Relaxed structures from a DFT study of these cases:
- a regular As-As bond with added 2 F near the interface of Al2O3 on As-terminated In0.5Ga0.5As(001)
- a regular As-As bond near the interface of Al2O3 on As-terminated In0.5Ga0.5As(001)

They can include metastable forms and reference structures, such as a clean host or a free molecule. Learned potentials proposed many of the starting structures, and made any amorphous part.

A periodic cell (Al58As56F2Ga24H4In24O81, charge -1, net moment 1 μB), relaxed in r2SCAN:
249
Lattice="11.849 0 0 0 11.7451 0 -0.5169 -0.4714 31.2563" pbc="T T T"
As 3.878 4.666 0.03
As 8.742 1.808 0.323
As 7.961 7.125 0.262
As 1.183 0.771 0.439
H 5.307 5.014 0.402
As 10.733 4.666 0.475
As 0.708 6.368 0.511
As 3.638 9.28 0.57
As 11.282 10.779 0.627
In 6.011 8.563 1.431
Ga 9.25 -0.007 1.813
Ga 2.777 5.735 1.836
In 0.19 8.542 1.842
Ga 2.982 11.297 1.776
In 6.649 2.273 1.857
In -0.013 2.757 1.854
Ga 9.096 5.722 1.928
As 4.439 1.242 3.012
As 7.666 10.09 2.99
As 4.383 7.16 3.165
As 1.683 4.115 3.331
As 7.608 4.259 3.288
As 10.304 7.28 3.385
As 1.652 10.022 3.442
As 10.386 1.347 3.511
In 5.999 11.493 4.546
Ga 3.121 2.679 4.672
In 0.056 5.661 4.719
In 5.878 5.664 4.689
Ga 8.853 8.696 4.709
Ga 8.922 2.814 4.826
Ga 3.097 8.563 4.759
In 0.067 11.507 4.887
As 7.505 1.251 6.139
As 7.494 7.175 6.138
As 1.729 1.276 6.201
As 4.374 4.157 6.202
As 1.647 7.136 6.188
As 4.431 10.103 6.163
As 10.219 10.071 6.246
As 10.288 4.275 6.251
In 0.058 2.739 7.626
Ga 2.963 5.64 7.622
Ga 8.862 5.746 7.639
Ga 8.865 11.572 7.641
In 5.95 2.695 7.674
In 0.008 8.58 7.659
In 5.95 8.618 7.673
Ga 3.043 11.541 7.655
As 10.245 1.296 9.064
As 1.595 4.228 9.118
As 7.502 4.254 9.098
As 4.303 7.129 9.073
As 10.209 7.173 9.144
As 1.608 10.093 9.091
As 7.514 10.125 9.132
As 4.34 1.267 9.168
Ga 8.883 2.778 10.517
Ga 2.93 8.573 10.54
In -0.022 11.567 10.54
Ga 2.94 2.76 10.574
In -0.076 5.642 10.573
In 5.851 5.676 10.584
Ga 8.854 8.671 10.604
In 5.932 11.554 10.647
As 1.511 1.352 12.008
As 7.516 1.385 12.031
As 1.504 7.135 11.998
As 7.432 7.185 12.016
As 4.311 10.012 12.002
As 4.261 4.212 12.085
As 10.2 4.167 12.065
As 10.225 10.154 12.053
Ga 2.908 -0.196 13.303
Ga 8.765 5.667 13.415
Ga 8.892 -0.039 13.493
Ga 2.78 5.636 13.493
In -0.064 8.612 13.491
In -0.062 2.748 13.623
In 5.918 2.802 13.572
In 5.864 8.593 13.601
As 4.23 1.223 14.784
As 10.066 7.133 14.85
As 1.515 10.224 14.799
As 4.09 7.101 14.929
As 7.517 10.247 14.871
As 1.47 4.23 15.149
As 7.408 4.398 15.065
As 10.202 1.332 15.17
In 5.717 -0.235 16.339
Ga 2.924 8.847 16.262
Ga 8.868 8.76 16.308
Ga 2.851 2.482 16.41
Ga 8.767 2.925 16.509
In -0.261 5.78 16.478
In 5.584 5.701 16.57
In -0.021 11.484 16.589
As 0.818 7.972 17.498
As 6.652 7.965 17.489
H 8.459 0.314 17.815
As 2.167 0.533 17.769
As 7.341 1.344 17.757
As 4.576 3.546 17.755
As 4.731 9.593 17.839
As 10.7 9.458 17.924
As 9.959 4.574 18.204
H 1.147 7.689 18.95
Al 2.961 4.006 19.391
O 1.367 4.757 19.691
O -0.084 2.083 19.781
Al -0.21 3.86 19.839
O 6.818 5.888 19.79
O 9.661 -0.262 19.932
Al 6.902 7.856 19.89
Al 1.446 1.139 19.982
Al 8.563 5.646 19.974
Al 7.372 1.774 20.177
O 6.934 9.634 20.193
O 4.483 0.36 20.331
O 8.999 2.437 20.384
O 8.723 7.438 20.384
Al 10.351 1.205 20.461
O 2.673 2.513 20.467
O 3.75 5.233 20.505
Al 8.313 10.694 20.611
Al 5.611 10.846 20.628
O 5.993 2.781 20.718
Al 4.373 1.973 20.773
Al 5.409 5.762 20.828
O 7.093 0.191 20.962
Al 2.07 5.931 20.981
O 5.417 7.534 21.047
O 0.856 0.013 21.189
O 2.575 7.623 21.342
O 0.321 6.497 21.53
O 11.134 3.966 21.562
O 8.656 4.89 21.593
Al 9.76 8.178 21.647
O 11.403 8.947 21.803
Al 9.322 3.212 22.045
Al 4.113 8.352 21.961
O 8.97 9.765 21.984
O 4.713 10.059 22.016
O 10.357 1.403 22.21
Al 1.012 7.978 22.295
Al 0.444 10.508 22.281
O 6.137 5.127 22.352
O 4.263 2.723 22.471
Al 6.114 3.317 22.453
O 1.935 4.903 22.471
Al 0.111 5.12 22.608
O 7.735 2.501 22.669
Al 2.657 3.386 22.883
Al 7.799 5.851 22.859
O 1.773 9.559 22.948
O 9.179 7.125 22.991
Al 11.301 2.19 23.401
O 1.172 2.594 23.359
Al 9.488 10.46 23.487
Al 4.706 11.027 23.575
O 5.796 0.787 23.695
O 3.983 7.78 23.66
O 11.175 10.865 23.718
O 10.014 3.338 23.777
Al 7.411 1.396 24.011
O 1.143 7.455 24.003
O 8.342 -0.125 24.11
O 3.449 0.586 24.09
O 6.929 7.126 24.171
O 5.976 3.2 24.265
O 11.42 5.345 24.289
Al 4.562 1.995 24.43
O 8.111 4.948 24.391
Al 2.452 8.679 24.487
O 5.997 10.074 24.453
O 3.149 3.396 24.659
Al 5.246 7.213 24.745
Al 8.643 7.532 24.658
O 8.891 9.278 24.728
O 3.621 10.032 24.793
O -0.176 1.521 25
Al 9.833 4.675 25.025
Al 6.521 4.629 25.11
Al 1.392 2.483 25.223
Al 7.55 10.361 25.157
Al -0.281 -0.171 25.314
O 4.983 5.521 25.265
Al 0.695 6.311 25.277
Al 2.879 -0.232 25.61
O 7.765 1.673 25.81
Al 3.458 4.719 25.845
O 9.557 6.63 25.85
O 2.326 5.998 25.903
O 1.191 10.829 25.863
Al 5.116 9.847 26.032
O 2.32 1.361 26.227
O 4.855 2.04 26.249
O 0.848 3.733 26.263
O 5.122 8.088 26.268
O 2.103 8.522 26.254
O 10.176 0.098 26.408
Al 9.433 1.769 26.534
O 9.724 3.575 26.453
O 6.901 10.075 26.736
Al 6.464 2.35 26.845
O 6.711 4.113 26.754
O 4.243 11.182 26.82
O 0.144 6.866 26.859
O 11.025 9.303 27.13
Al 10.323 7.607 27.274
Al 0.979 9.589 27.252
Al 3.339 2.117 27.447
Al 1.984 7.066 27.449
O 3.325 3.93 27.463
O 8.674 8.308 27.946
Al 10.462 10.835 27.889
Al 0.979 3.706 27.983
Al 5.092 7.683 28.02
O 3.69 6.632 28.204
O 9.236 1.943 28.299
Al 9.578 3.729 28.289
Al 6.66 4.933 28.321
O 6.521 6.681 28.347
Al 7.59 9.847 28.399
O 0.284 11.168 28.373
O 1.665 2.136 28.595
O 6.764 2.167 28.577
O 1.523 5.396 28.641
O 1.642 8.545 28.617
O 4.551 9.261 28.641
Al 4.645 11.306 28.575
O 4.269 1.4 28.738
O 11.239 4.1 28.723
O 8.367 4.953 28.745
O 8.919 11.04 28.68
O 6.425 -0.402 28.908
O 10.303 6.737 28.893
Al 3.458 5.043 29.004
O 5.26 4.26 29.127
Al 8.384 6.898 29.067
Al 7.851 0.771 29.201
O 2.858 11.106 29.185
Al 1.424 0.464 29.266
Al -0.169 5.73 29.38
Al 5.315 2.533 29.549
Al 2.963 9.336 29.518
F 7.067 8.937 29.748
H 10.306 10.116 30.461
F 5.233 1.897 31.101

A periodic cell (Al58As56F2Ga24H4In24O81), relaxed in r2SCAN:
249
Lattice="11.849 0 0 0 11.7451 0 -0.5169 -0.4714 31.2563" pbc="T T T"
As 3.88 4.723 0.048
As 8.724 1.781 0.321
As 8.001 7.14 0.261
As 1.184 0.766 0.447
H 5.311 5.041 0.43
As 10.725 4.671 0.47
As 0.693 6.368 0.501
As 3.734 9.351 0.589
As 11.28 10.77 0.638
In 6.093 8.556 1.389
Ga 9.241 -0.027 1.812
Ga 2.747 5.747 1.848
Ga 2.975 11.32 1.81
In 6.651 2.3 1.866
In -0.018 2.762 1.854
Ga 9.083 5.743 1.907
In 0.174 8.536 1.856
As 4.442 1.266 3.021
As 7.672 10.095 3.02
As 4.359 7.193 3.137
As 1.674 4.12 3.341
As 7.612 4.28 3.293
As 10.308 7.272 3.401
As 1.646 10.02 3.449
As 10.364 1.355 3.503
In 5.989 11.507 4.556
Ga 3.122 2.694 4.682
In 0.05 5.656 4.738
In 5.875 5.694 4.676
Ga 8.862 8.69 4.727
Ga 8.918 2.827 4.84
Ga 3.095 8.566 4.775
In 0.058 11.517 4.881
As 7.498 1.266 6.145
As 7.486 7.185 6.144
As 1.719 1.286 6.195
As 4.37 4.19 6.196
As 1.638 7.146 6.195
As 4.424 10.114 6.165
As 10.283 4.276 6.268
As 10.216 10.087 6.252
In 0.054 2.74 7.639
Ga 2.959 5.65 7.632
Ga 8.853 5.754 7.647
Ga 8.856 11.582 7.647
In 5.945 2.717 7.675
In 0.005 8.591 7.668
In 5.945 8.63 7.682
Ga 3.033 11.546 7.658
As 10.233 1.304 9.068
As 1.585 4.243 9.119
As 7.491 4.271 9.103
As 4.291 7.147 9.074
As 10.198 7.189 9.142
As 1.597 10.111 9.093
As 7.504 10.141 9.132
As 4.324 1.287 9.155
Ga 8.871 2.786 10.519
Ga 2.918 8.584 10.546
In -0.033 11.577 10.549
Ga 2.931 2.772 10.576
In -0.087 5.657 10.574
In 5.84 5.69 10.592
Ga 8.846 8.684 10.607
In 5.921 11.573 10.644
As 1.497 1.369 12.005
As 7.503 1.401 12.028
As 1.49 7.15 11.996
As 7.424 7.204 12.016
As 4.296 10.032 11.992
As 4.249 4.223 12.081
As 10.188 4.181 12.058
As 10.213 10.166 12.053
Ga 2.896 -0.182 13.3
Ga 8.754 5.675 13.415
Ga 8.879 -0.027 13.492
Ga 2.767 5.647 13.489
In -0.079 8.622 13.496
In -0.074 2.763 13.623
In 5.908 2.815 13.576
In 5.854 8.611 13.601
As 4.218 1.234 14.778
As 10.051 7.143 14.848
As 1.503 10.238 14.791
As 4.078 7.114 14.916
As 7.502 10.266 14.869
As 1.457 4.246 15.143
As 7.399 4.409 15.063
As 10.189 1.345 15.163
In 5.702 -0.22 16.345
Ga 8.847 8.77 16.302
Ga 2.914 8.859 16.253
Ga 2.84 2.495 16.402
Ga 8.757 2.934 16.512
In -0.273 5.79 16.482
In -0.034 -0.25 16.584
In 5.57 5.714 16.563
As 0.81 7.983 17.488
As 6.642 7.971 17.485
As 4.571 3.555 17.738
H 8.45 0.318 17.807
As 2.163 0.538 17.754
As 7.333 1.351 17.759
As 4.72 9.596 17.829
As 10.687 9.468 17.91
As 9.96 4.569 18.201
H 1.142 7.71 18.941
Al 2.965 4.001 19.39
O 1.37 4.75 19.691
O -0.081 2.075 19.777
Al -0.205 3.852 19.837
O 6.817 5.887 19.783
O 9.661 -0.267 19.921
Al 6.901 7.854 19.889
Al 1.449 1.131 19.976
Al 8.561 5.643 19.97
Al 7.372 1.772 20.185
O 6.932 9.633 20.187
O 4.486 0.349 20.328
O 9.003 2.433 20.379
O 8.724 7.434 20.378
Al 10.353 1.198 20.456
O 2.68 2.503 20.454
O 3.753 5.224 20.506
Al 8.317 10.689 20.606
Al 5.617 10.843 20.64
O 5.987 2.775 20.718
Al 4.372 1.959 20.782
Al 5.411 5.758 20.827
O 7.098 0.187 20.967
Al 2.073 5.921 20.985
O 5.418 7.531 21.046
O 0.865 0.003 21.182
O 2.578 7.613 21.346
O 0.324 6.488 21.534
O 11.135 3.958 21.558
O 8.658 4.886 21.587
Al 9.764 8.171 21.642
O 11.407 8.939 21.801
Al 9.327 3.208 22.038
Al 4.114 8.346 21.963
O 8.974 9.758 21.977
O 4.717 10.053 22.022
O 10.36 1.393 22.205
Al 1.014 7.969 22.3
Al 0.452 10.499 22.275
O 6.141 5.123 22.35
O 4.261 2.712 22.476
Al 6.114 3.313 22.453
O 1.934 4.889 22.473
Al 0.111 5.111 22.608
O 7.736 2.497 22.66
Al 2.656 3.375 22.892
Al 7.804 5.845 22.855
O 9.181 7.118 22.987
O 1.778 9.551 22.951
Al 11.302 2.175 23.401
O 1.174 2.574 23.367
Al 9.494 10.45 23.481
Al 4.711 11.02 23.579
O 5.802 0.782 23.692
O 3.986 7.774 23.664
O 11.181 10.858 23.713
O 10.017 3.328 23.773
Al 7.421 1.385 23.998
O 1.144 7.448 24.01
O 8.35 -0.135 24.104
O 3.455 0.577 24.098
O 6.933 7.116 24.177
O 5.978 3.198 24.267
O 11.423 5.334 24.291
Al 4.568 1.987 24.43
O 8.119 4.941 24.387
Al 2.457 8.671 24.489
O 6.003 10.071 24.458
O 3.152 3.383 24.665
Al 5.249 7.208 24.747
Al 8.649 7.525 24.655
O 8.898 9.271 24.726
O 3.627 10.023 24.8
O -0.186 1.513 25.01
Al 9.836 4.664 25.019
Al 6.526 4.631 25.105
Al 1.392 2.469 25.229
Al 7.56 10.355 25.157
Al -0.279 -0.186 25.31
O 4.984 5.516 25.267
Al 0.696 6.3 25.281
Al 2.882 -0.244 25.615
O 7.781 1.668 25.798
Al 3.463 4.709 25.842
O 2.329 5.986 25.907
O 9.564 6.628 25.851
O 1.194 10.819 25.867
Al 5.123 9.842 26.033
O 2.323 1.348 26.237
O 4.865 2.024 26.252
O 0.851 3.719 26.27
O 5.128 8.084 26.272
O 2.109 8.513 26.261
O 10.179 0.076 26.408
O 9.733 3.566 26.449
Al 9.453 1.758 26.518
O 6.911 10.071 26.739
Al 6.481 2.347 26.824
O 6.716 4.111 26.75
O 4.245 11.17 26.831
O 0.152 6.849 26.871
O 11.033 9.288 27.134
Al 10.327 7.597 27.275
Al 0.983 9.576 27.253
Al 3.357 2.101 27.446
Al 1.995 7.057 27.445
O 3.334 3.914 27.461
Al 10.47 10.821 27.888
Al 0.986 3.685 27.987
Al 5.103 7.674 28.02
O 8.68 8.301 27.958
O 3.697 6.624 28.206
O 9.251 1.927 28.289
Al 9.585 3.718 28.278
Al 6.667 4.925 28.321
O 6.53 6.671 28.344
Al 7.6 9.833 28.401
O 0.291 11.154 28.382
O 1.676 2.123 28.609
O 6.786 2.159 28.559
O 1.537 5.374 28.648
O 1.646 8.531 28.626
Al 4.656 11.293 28.582
O 11.244 4.086 28.725
O 8.375 4.938 28.744
O 4.555 9.248 28.652
O 8.931 11.026 28.689
O 4.281 1.389 28.752
O 6.436 -0.406 28.913
O 10.307 6.725 28.892
Al 3.467 5.029 28.988
O 5.261 4.249 29.125
Al 8.391 6.883 29.069
Al 7.872 0.762 29.174
O 2.866 11.094 29.204
Al 1.432 0.451 29.266
Al -0.16 5.721 29.355
Al 5.346 2.524 29.527
Al 2.968 9.322 29.512
F 7.046 8.93 29.742
H 10.315 10.091 30.471
F 5.244 2.005 31.119

A periodic cell (Al58As56F2Ga24H4In24O81, charge -2), relaxed in r2SCAN:
249
Lattice="11.849 0 0 0 11.7451 0 -0.5169 -0.4714 31.2563" pbc="T T T"
As 4.055 4.628 0.036
As 7.729 6.775 0.077
As 8.78 1.829 0.335
H 5.383 5.34 0.259
As 1.196 0.765 0.438
As 10.857 4.793 0.482
As 0.871 6.439 0.543
As 3.747 9.315 0.567
As 11.284 10.789 0.642
In 6.178 8.524 1.274
Ga 9.246 0.009 1.831
In 6.665 2.364 1.825
In -0.023 2.773 1.802
Ga 9.09 5.842 1.813
Ga 3.041 11.314 1.758
Ga 2.875 5.661 1.866
In 0.226 8.574 1.866
As 4.479 1.275 3.005
As 7.68 10.091 2.97
As 4.455 7.184 3.105
As 1.695 4.084 3.325
As 7.694 4.304 3.269
As 10.323 7.298 3.36
As 1.712 10.048 3.434
As 10.419 1.366 3.506
In 6.035 11.503 4.515
In 5.925 5.681 4.641
Ga 3.156 2.682 4.667
In 0.076 5.676 4.677
Ga 3.147 8.547 4.715
Ga 8.89 8.726 4.685
Ga 8.947 2.832 4.812
In 0.11 11.528 4.868
As 7.534 1.259 6.127
As 7.532 7.19 6.121
As 4.462 10.107 6.138
As 1.764 1.286 6.204
As 4.416 4.182 6.179
As 10.323 4.29 6.239
As 1.678 7.139 6.16
As 10.256 10.095 6.235
In 5.977 2.709 7.65
In 0.087 2.753 7.612
Ga 2.995 5.651 7.595
Ga 8.892 5.761 7.619
In 0.041 8.588 7.629
In 5.983 8.629 7.648
Ga 3.076 11.538 7.639
Ga 8.897 11.589 7.627
As 10.271 1.313 9.059
As 1.626 4.241 9.106
As 7.528 4.265 9.085
As 4.33 7.143 9.058
As 10.24 7.188 9.13
As 1.634 10.097 9.082
As 7.542 10.136 9.12
As 4.367 1.278 9.154
Ga 8.905 2.791 10.507
Ga 2.955 8.58 10.528
In 0.001 11.574 10.525
Ga 2.964 2.766 10.559
In -0.052 5.651 10.554
In 5.874 5.685 10.565
Ga 8.879 8.68 10.589
In 5.957 11.564 10.629
As 1.53 1.361 11.999
As 7.536 1.395 12.025
As 1.525 7.141 11.99
As 7.454 7.193 12.006
As 4.333 10.025 11.992
As 10.246 10.165 12.047
As 4.281 4.221 12.075
As 10.221 4.181 12.058
Ga 2.926 -0.188 13.294
Ga 8.782 5.676 13.409
Ga 8.908 -0.031 13.487
Ga 2.796 5.641 13.484
In -0.048 8.615 13.479
In -0.049 2.755 13.613
In 5.932 2.808 13.562
In 5.883 8.601 13.586
As 4.242 1.23 14.781
As 10.08 7.14 14.848
As 1.53 10.229 14.788
As 4.107 7.109 14.918
As 7.532 10.253 14.867
As 1.48 4.236 15.146
As 7.419 4.405 15.06
As 10.212 1.344 15.168
In 5.729 -0.231 16.333
Ga 8.88 8.767 16.307
Ga 2.937 8.852 16.25
Ga 2.86 2.486 16.408
Ga 8.771 2.934 16.512
In -0.255 5.782 16.481
In 5.592 5.709 16.563
In -0.011 11.487 16.575
As 0.83 7.977 17.493
As 6.662 7.969 17.494
H 8.459 0.326 17.822
As 2.166 0.536 17.768
As 7.339 1.355 17.761
As 4.577 3.56 17.755
As 4.739 9.596 17.831
As 10.714 9.464 17.92
As 9.953 4.585 18.211
H 1.164 7.7 18.945
Al 2.955 4.003 19.392
O 1.359 4.751 19.691
O -0.097 2.079 19.781
Al -0.22 3.857 19.843
O 6.809 5.888 19.796
O 9.645 -0.264 19.931
Al 6.89 7.854 19.899
Al 1.432 1.131 19.983
Al 8.552 5.647 19.994
Al 7.357 1.773 20.187
O 6.92 9.632 20.206
O 4.47 0.352 20.344
O 8.984 2.438 20.391
O 8.71 7.44 20.399
Al 10.337 1.203 20.463
O 2.665 2.503 20.451
O 3.739 5.232 20.506
Al 8.302 10.692 20.62
O 5.976 2.774 20.727
Al 5.601 10.844 20.652
Al 4.357 1.964 20.789
Al 5.398 5.758 20.833
O 7.082 0.189 20.968
Al 2.058 5.928 20.983
O 5.402 7.532 21.049
O 0.838 0.005 21.19
O 2.562 7.623 21.34
O 0.31 6.492 21.528
O 11.117 3.967 21.559
O 8.637 4.891 21.612
Al 9.74 8.179 21.67
O 11.385 8.941 21.804
Al 4.099 8.346 21.97
O 8.954 9.771 21.998
O 4.702 10.052 22.033
Al 9.303 3.208 22.055
O 10.345 1.394 22.21
Al 0.998 7.975 22.297
Al 0.421 10.504 22.29
O 6.118 5.121 22.355
O 4.243 2.728 22.474
Al 6.097 3.312 22.465
O 1.923 4.905 22.473
Al 0.095 5.117 22.611
O 7.719 2.492 22.681
Al 2.644 3.392 22.9
Al 7.775 5.848 22.887
O 9.163 7.123 23.01
O 1.753 9.555 22.953
Al 11.287 2.178 23.404
O 1.152 2.603 23.355
Al 9.454 10.469 23.507
Al 4.685 11.02 23.598
O 5.766 0.785 23.693
O 3.967 7.765 23.661
O 11.148 10.851 23.727
O 10.003 3.331 23.776
Al 7.368 1.409 24.046
O 1.127 7.446 24
O 8.314 -0.113 24.136
O 3.427 0.581 24.103
O 6.914 7.122 24.168
O 5.968 3.182 24.275
O 11.392 5.349 24.285
O 8.09 4.933 24.409
Al 4.542 1.988 24.455
Al 2.433 8.668 24.5
O 5.976 10.087 24.484
O 3.134 3.389 24.665
Al 5.229 7.188 24.746
Al 8.625 7.533 24.68
O 8.862 9.282 24.741
O 3.596 10.022 24.802
O -0.174 1.491 24.983
Al 9.817 4.66 25.033
Al 1.369 2.471 25.223
Al 6.514 4.593 25.159
Al 7.528 10.367 25.191
Al -0.305 -0.189 25.328
O 4.974 5.495 25.273
Al 0.673 6.307 25.279
Al 2.856 -0.242 25.622
O 7.697 1.645 25.858
Al 3.437 4.714 25.85
O 2.305 5.993 25.899
O 9.534 6.628 25.87
O 1.17 10.818 25.875
Al 5.093 9.83 26.062
O 2.297 1.354 26.23
O 0.803 3.728 26.24
O 4.827 2.054 26.27
O 5.079 8.07 26.252
O 2.074 8.512 26.263
O 10.149 0.09 26.416
O 9.704 3.535 26.439
Al 9.371 1.742 26.557
O 6.71 4.089 26.796
O 6.886 10.028 26.762
O 4.233 11.193 26.817
Al 6.419 2.341 26.938
O 0.124 6.862 26.854
O 10.999 9.292 27.138
Al 10.309 7.586 27.317
Al 0.953 9.579 27.267
Al 3.308 2.11 27.457
O 3.238 3.917 27.453
Al 1.946 7.054 27.467
Al 10.427 10.819 27.904
Al 0.97 3.704 27.961
Al 5.067 7.656 28.004
O 8.679 8.293 28.022
O 3.651 6.619 28.208
O 9.182 1.938 28.308
Al 9.565 3.715 28.272
O 6.497 6.674 28.281
Al 6.653 4.935 28.378
Al 7.567 9.823 28.437
O 0.252 11.161 28.377
Al 4.621 -0.428 28.582
O 1.635 2.126 28.595
O 1.618 8.539 28.628
O 4.525 9.249 28.599
O 4.229 1.399 28.746
O 6.705 2.17 28.672
O 11.226 4.064 28.707
O 8.384 4.948 28.712
O 1.492 5.38 28.658
O 8.889 11.035 28.697
O 6.399 -0.41 28.907
O 10.328 6.717 28.932
O 5.193 4.233 29.049
Al 3.431 5.02 28.994
Al 7.804 0.77 29.24
Al 8.399 6.874 29.15
O 2.828 11.092 29.164
Al 1.399 0.454 29.262
Al -0.196 5.664 29.453
Al 2.957 9.325 29.512
Al 5.216 2.538 29.653
F 7.006 8.942 29.783
H 10.324 10.107 30.474
F 5.246 1.589 31.068
